With RPBE on r2SCAN geometries, we obtain for the point defect $\mathrm{Cd_{Al}}$ in Al$_2$Cu (I4/mcm, tetragonal) (chemical-potential range limited by precipitation of the pure elements or by vacancies forming spontaneously, without other compounds as competing phases) (remark: not checked against measurements) a solution energy of Cd under Cu-rich conditions, relative to bulk Cd of 0.52 eV and a solution energy of Cd under Al-rich conditions, relative to bulk Cd of 0.74 eV. With r2SCAN, we obtain for interstitial Mo in amorphous ZrO$_2$ (charge +3, Fermi level at the gap centre, ⟨lowest-energy site⟩ averaged over the simulation cells) (remark: not checked against measurements; a learned potential made the glass) a solution energy relative to bulk Mo of -0.40 eV and an insertion energy relative to an isolated Mo atom of -6.01 eV. With r2SCAN+rVV10 on r2SCAN geometries, we obtain for interstitial Ca in amorphous Al$_3$O$_3$N (charge state q = 0, lowest-energy site per supercell, averaged over supercells) (remark: not checked against measurements; a learned potential made the glass) a solution energy relative to bulk Ca of -0.18 eV and an insertion energy relative to an isolated Ca atom of -2.42 eV. With HSE06 on r2SCAN geometries, we obtain for interstitial Ir in amorphous Ga$_2$O$_3$ (charge -1, Fermi level at the gap centre, ⟨lowest-energy site⟩ averaged over the simulation cells) (remark: not checked against measurements; a learned potential made the glass; charge or spin leaves the guest in some cells; an electronic state is unsure) an insertion energy relative to an isolated Ir atom of -1.75 eV. With r2SCAN, we obtain for the point defect $\mathrm{K_{Ni}}$ in Al$_3$Ni$_2$ (P$\bar{3}$m1, trigonal) (chemical-potential range limited by precipitation of the pure elements or by vacancies forming spontaneously, without other compounds as competing phases) (remark: not checked against measurements) a solution energy of K under Ni-rich conditions, relative to bulk K of 6.70 eV and a solution energy of K under Al-rich conditions, relative to bulk K of 5.10 eV. Calculations on Sb on Re's site in Re (P63/mmc) with RPBE on r2SCAN geometries (remark: not checked against measurements) yield a solution energy of Sb relative to bulk Sb of 1.57 eV. Calculations on interstitial Br in TiAlN2 (I41/amd) (most stable site, Br taken from Br2 gas) with r2SCAN+rVV10 on rescaled r2SCAN geometries (remark: not checked against measurements; the small cell strains the interstitial, raising its energy) yield a solution energy E$_{sol}$ excluding zero-point energy of 9.89 eV and an energy of solution corrected for zero-point vibrations using r2SCAN frequencies of 9.93 eV. Calculations on one Cl atom captured by the Si monovacancy in Ni$_3$Si (Pm$\bar{3}$m, cubic) (Cl uptake from HCl with H$_2$ evolution, at a site bordered by 12 Ni, counting the cost of creating the vacancy by moving one Si to its elemental phase) with RPBE on rescaled r2SCAN geometries (remark: not checked against measurements) yield a solution energy E$_{sol}$ excluding zero-point energy of 5.47 eV and an energy of solution corrected for zero-point vibrations using r2SCAN frequencies of 5.45 eV. With r2SCAN, we obtain for an interstitial Ir atom in a-SiO$_2$ with an OH:Si ratio of 1:6 (charge +3, Fermi level at the gap centre, ⟨lowest-energy site⟩ averaged over the simulation cells) (remark: not checked against measurements; the glass is a bond-switching model) a solution energy relative to bulk Ir of 10.64 eV and an insertion energy relative to an isolated Ir atom of 3.54 eV. Calculations on the point defect $\mathrm{Ag_{Al}}$ in AlMo$_3$ (Pm$\bar{3}$n, cubic) with PBEsol on r2SCAN geometries (remark: not checked against measurements) yield a heat of solution of silver (references: bulk Ag and bulk Al) of 2.32 eV. Calculations on one N2 molecule in LaAlO$_3$ (amorphous) (min.-energy site, 1 cell, d(center–nearest atom) = 2.43 Å in pristine glass, min. contact d(N···O) = 2.57 Å) with r2SCAN+rVV10 (remark: not checked against measurements; a learned potential made the glass; bonds of the glass change) yield a gas insertion energy E$_{ins}$ (w.r.t. the free gas, negative for binding) of 1.03 eV and a zero-point correction to the dissolution energy of 0.07 eV. With optB86b-vdW on r2SCAN geometries, we obtain for Al on Si's site in NbSi2 (P6222) (remark: not checked against measurements) a heat of solution of aluminum (references: bulk Al and bulk Si) of 0.21 eV. Calculations on the point defect $\mathrm{Sn_{Si}}$ in TiSi$_2$ (Cmcm, orthorhombic) (most stable of the symmetry-inequivalent sites, chemical-potential limits from the pure elements or the onset of spontaneous vacancies, other compounds neglected) with r2SCAN (remark: not checked against measurements) yield a solution energy of Sn under Ti-rich conditions, relative to bulk Sn of 0.58 eV and a solution energy of Sn under Si-rich conditions, relative to bulk Sn of 1.28 eV. With r2SCAN, we obtain for an extra Ta atom in amorphous W64B20N16 (relaxed from the largest voids, mean over sites) (remark: not checked against measurements; a learned potential made the glass) a solution energy relative to bulk Ta of 0.37 eV. Calculations on an interstitial Ge atom in a-SiOₓ (x = 1.5) (charge +1, Fermi level at the gap centre, ⟨lowest-energy site⟩ averaged over the simulation cells) with PBEsol on r2SCAN geometries (remark: not checked against measurements; the glass is a bond-switching model; charge or spin leaves the guest in some cells) yield a solution energy relative to bulk Ge of 3.07 eV and an insertion energy relative to an isolated Ge atom of -1.07 eV. With r2SCAN, we obtain for the point defect $\mathrm{Os_{Co}}$ in CoSi$_2$ (Fm$\bar{3}$m, cubic) (chemical-potential range limited by precipitation of the pure elements or by vacancies forming spontaneously, without other compounds as competing phases) (remark: not checked against measurements) a solution energy of Os under Co-rich conditions, relative to bulk Os of 1.18 eV and a solution energy of Os under Si-rich conditions, relative to bulk Os of -0.05 eV. With PBEsol on rescaled r2SCAN geometries, we obtain for one Cl atom captured by the Ti monovacancy in AlTi$_2$N (P6$_3$/mmc, hexagonal) (Cl–Ti coordination number 3, V_Ti rearranged to V_Al + Al_Ti, vacancy E$_f$ included, references: HCl (giving off H$_2$) for Cl, the pure element for Ti) (remark: not checked against measurements) a solution energy E$_{sol}$ excluding zero-point energy of 3.70 eV and an energy of solution corrected for zero-point vibrations using r2SCAN frequencies of 3.70 eV. Calculations on O trapped at a vacancy of C in W2C (P-31m) (the lowest of the inequivalent C sites, O next to 4 W and 2 C, including the vacancy's formation, O taken from H2O with release of H2, removed C referred to the pure element) with RPBE on rescaled r2SCAN geometries (remark: not checked against measurements) yield a solution energy E$_{sol}$ excluding zero-point energy of 1.89 eV and an energy of solution corrected for zero-point vibrations using r2SCAN frequencies of 1.72 eV. Calculations on interstitial Ta in amorphous SiO$_2$ (charge +2, Fermi level at the gap centre, ⟨lowest-energy site⟩ averaged over the simulation cells) with r2SCAN (remark: not checked against measurements; a learned potential made the glass) yield a solution energy relative to bulk Ta of 4.50 eV and an insertion energy relative to an isolated Ta atom of -3.42 eV. With optB86b-vdW on r2SCAN geometries, we obtain for the point defect $\mathrm{Ni_{C}}$ in Ti$_2$CN (I4$_1$/amd, tetragonal) (atomically ordered alloy) (remark: not checked against measurements) a defect formation energy of dissolved Ni, carbon chemical potential from diamond, Ni from its bulk of 3.33 eV. With r2SCAN, we obtain for the point defect $\mathrm{Sn_{Ti}}$ in TiC (Fm$\bar{3}$m, cubic) (remark: not checked against measurements) a heat of solution of tin (references: bulk Sn and bulk Ti) of 6.52 eV. Calculations on an extra Rh atom in amorphous Al2SiO5 (charge -1, Fermi level at mid-gap, mean over cells' lowest sites) with r2SCAN (remark: not checked against measurements; a learned potential made the glass) yield a solution energy relative to bulk Rh of 3.51 eV and an insertion energy relative to an isolated Rh atom of -1.90 eV. With r2SCAN+rVV10 on rescaled r2SCAN geometries, we obtain for the point defect $\mathrm{P_{i}}$ in ZrSi$_2$ (Cmcm, orthorhombic) (energetically most favorable site, P supplied by PH$_3$ precursor, H$_2$ given off) (remark: not checked against measurements) a solution energy E$_{sol}$ excluding zero-point energy of 2.83 eV and an energy of solution corrected for zero-point vibrations using r2SCAN frequencies of 2.64 eV. With rev-vdW-DF2 on r2SCAN+rVV10 geometries, we obtain for one Ar atom in WO$_3$ (amorphous) (min.-energy site, 1 cell, d(center–nearest atom) = 3.15 Å in pristine glass, min. contact d(Ar···O) = 3.19 Å) (remark: not checked against measurements; a learned potential made the glass; its cells are open ones, with large voids) a gas insertion energy E$_{ins}$ (w.r.t. the free gas, negative for binding) of -0.22 eV.